GGA-PBEsol run on orthorhombic PtGe₂ (#58), (010) surface, 6.2 Å thick finished: E_vac − EF = 4.64 eV
GGA-PBE run on orthorhombic HfMoP₂ (#44), (010) surface, 6.8 Å thick finished: E_vac − EF = 4.59 eV
GGA-PBE run on tetragonal Hf₂Cd (#139) finished: DOS within ~0.2 eV of EF = 0.696 states/eV per atom, average vF = 3.288 10⁵ m/s
HSE06@PBE run on W₂Mo₂SeS₃Te₄, 2D form finished: computed band gap = 1.68 eV
r2SCAN meta-GGA run on rhombohedral Al₂O₃ (#148) finished: lattice constant a = 4.800 Å, c lattice constant = 13.40 Å
GGA-PBEsol run on trigonal CdZn₅S₆ (#156), chlorine replacing sulfur (site 1 of 6), site fraction 1/18 finished: lattice constant a = 3.854 Å, c lattice constant = 19.13 Å, average bond length at the dopant site (4 nearest neighbors) = 2.596 Å, volumetric strain based on volume per atom = 2.033 %
r2SCAN+rVV10 run on rhombohedral GeBi₂Te₄ (#160), 2D form, 1-layer finished: cleavage energy Ecl = 0.32 J/m2
HSE06 hybrid DFT run on Ti2O, (10-11) film, about 11 Å thick, with Ag for the outermost Ti finished: computed band gap = 0.00 eV